trigonal Ga3AlP2Sb2 [P3m1, No. 156], (11-20) slab, 4.1 Å thin film by HSE06 → theoretical band gap 2.2 eV